Computed values

| compound | space group | theory | result |
|---|---|---|---|
| Ni5Zn4Al | P4/mmm | r2SCAN | interband ε2 (0.5 eV) 38; interband ε2 (0.75 eV) 22; interband ε2 (1 eV) 18; interband ε2 (1.25 eV) 18; interband ε2 (1.5 eV) 17; interband ε2 (2 eV) 12 |
| La3PdCu2In3 | P-62m | r2SCAN | interband ε2 (0.5 eV) 49; interband ε2 (0.75 eV) 35; interband ε2 (1 eV) 32; interband ε2 (1.25 eV) 28; interband ε2 (1.5 eV) 24; interband ε2 (2 eV) 23 |
| Ga2Al | C2/m | r2SCAN | interband ε2 (0.5 eV) 72; interband ε2 (0.75 eV) 63; interband ε2 (1 eV) 83; interband ε2 (1.25 eV) 72; interband ε2 (1.5 eV) 46; interband ε2 (2 eV) 28 |
| CoRuS2 | P-4m2 | r2SCAN+rVV10 | interband ε2 (0.5 eV) 5.9; interband ε2 (0.75 eV) 3.5; interband ε2 (1 eV) 15; interband ε2 (1.25 eV) 15; interband ε2 (1.5 eV) 14; interband ε2 (2 eV) 19 |
| PdAgZn4 | Cmmm | r2SCAN | interband ε2 (0.5 eV) 17; interband ε2 (0.75 eV) 18; interband ε2 (1 eV) 18; interband ε2 (1.25 eV) 29; interband ε2 (1.5 eV) 18; interband ε2 (2 eV) 10 |
| Lu5Au2Te2 | Cmce | r2SCAN+rVV10 | interband ε2 (3 eV) 7.2; interband ε2 (5 eV) 9.4 |
| Ba8PdPt3 | R-3m | r2SCAN+rVV10 | interband ε2 (3 eV) 3.6; interband ε2 (5 eV) 3.9 |
| La2Rh5B4 | Fmmm | r2SCAN | interband ε2 (3 eV) 12; interband ε2 (5 eV) 9.8 |
| Sr2In3Ge | Cm | r2SCAN | interband ε2 (0.5 eV) 32; interband ε2 (0.75 eV) 29; interband ε2 (1 eV) 24; interband ε2 (1.25 eV) 26; interband ε2 (1.5 eV) 27; interband ε2 (2 eV) 26 |
| SrFeZnGa2 | P4/mmm | r2SCAN | interband ε2 (0.5 eV) 19; interband ε2 (0.75 eV) 21; interband ε2 (1 eV) 17; interband ε2 (1.25 eV) 15; interband ε2 (1.5 eV) 21; interband ε2 (2 eV) 27 |
| La2PtAu3Ge4 | P-4m2 | r2SCAN | interband ε2 (3 eV) 12; interband ε2 (5 eV) 7.9 |
| TaNiCu2 | Pmmn | r2SCAN | interband ε2 (3 eV) 19; interband ε2 (5 eV) 11 |